MgFeSiO4 [Pnma]
functional: PBEsol+DMFT at 600 K, paramagnetic
maximum DMFT instantaneous local moment √⟨m_z²⟩: 3.90 μ_B
largest PM-state long-lived site magnetic moment along one axis calculated with DMFT: 3.88 μ_B
PM-phase electronic gap within DMFT: 3.9 eV

monoclinic CaMn₂F₆ [C2/c, No. 15]
functional: r2SCAN+DMFT at 600 K, paramagnetic
maximum DMFT instantaneous local moment √⟨m_z²⟩: 4.93 μ_B
largest PM-state long-lived site magnetic moment along one axis calculated with DMFT: 4.92 μ_B

rhombohedral Mg₃VO₄ [R-3m, No. 166]
functional: r2SCAN+DMFT at 600 K, paramagnetic
maximum DMFT instantaneous local moment √⟨m_z²⟩: 2.96 μ_B
largest PM-state long-lived site magnetic moment along one axis calculated with DMFT: 2.89 μ_B
PM-phase electronic gap within DMFT: 3.1 eV

trigonal DyCrTeO₆ [P-31c, No. 163]
functional: PBEsol+DMFT at 600 K, paramagnetic
remark: 4f moments left out; 4f levels left out
maximum DMFT instantaneous local moment √⟨m_z²⟩: 3.07 μ_B
largest PM-state long-lived site magnetic moment along one axis calculated with DMFT: 2.90 μ_B
PM-phase electronic gap within DMFT: 2.9 eV

trigonal ZrTi₂Fe₂Rh₃Sn₃ [P3m1, No. 156]
functional: r2SCAN+DMFT at 600 K with a fixed double counting, paramagnetic
maximum DMFT instantaneous local moment √⟨m_z²⟩: 1.86 μ_B
largest PM-state long-lived site magnetic moment along one axis calculated with DMFT: 0.92 μ_B

BaSrRuNbO6 [F-43m]
functional: PBEsol+DMFT at 600 K, paramagnetic
maximum DMFT instantaneous local moment √⟨m_z²⟩: 1.40 μ_B
largest PM-state long-lived site magnetic moment along one axis calculated with DMFT: 0.82 μ_B
paramagnetic DMFT band gap: 0.0 eV

monoclinic CuSiO₃ (copper(II) metasilicate) [P2₁/c, No. 14]
functional: r2SCAN+DMFT at 600 K, paramagnetic
maximum DMFT instantaneous local moment √⟨m_z²⟩: 0.96 μ_B
largest PM-state long-lived site magnetic moment along one axis calculated with DMFT: 0.91 μ_B

cubic LuNi₇O₁₂ [Im-3, No. 204]
functional: PBEsol+DMFT at 600 K, paramagnetic
maximum DMFT instantaneous local moment √⟨m_z²⟩: 1.43 μ_B
largest PM-state long-lived site magnetic moment along one axis calculated with DMFT: 1.11 μ_B
PM-phase electronic gap within DMFT: 0.0 eV

cubic Cu₃O₄ [Pm-3n, No. 223], double counting: following, bands: r2scan, kelvin: 600
functional: r2SCAN+DMFT at 600 K, paramagnetic
maximum DMFT instantaneous local moment √⟨m_z²⟩: 0.83 μ_B

triclinic MnSi₂B₂O₈ [P-1, No. 2]
functional: PBEsol+DMFT at 600 K, paramagnetic
maximum DMFT instantaneous local moment √⟨m_z²⟩: 4.89 μ_B
largest PM-state long-lived site magnetic moment along one axis calculated with DMFT: 4.88 μ_B
PM-phase electronic gap within DMFT: 6.0 eV

triclinic BaLaCoRuO₆ [P-1, No. 2]
functional: PBEsol+DMFT at 600 K, paramagnetic
maximum DMFT instantaneous local moment √⟨m_z²⟩: 2.83 μ_B
largest PM-state long-lived site magnetic moment along one axis calculated with DMFT: 2.80 μ_B
PM-phase electronic gap within DMFT: 1.1 eV

orthorhombic Ca₃ZnCoO₆ [Cmcm, No. 63]
functional: PBEsol+DMFT at 600 K, paramagnetic
maximum DMFT instantaneous local moment √⟨m_z²⟩: 2.99 μ_B
largest PM-state long-lived site magnetic moment along one axis calculated with DMFT: 2.80 μ_B
PM-phase electronic gap within DMFT: 0.0 eV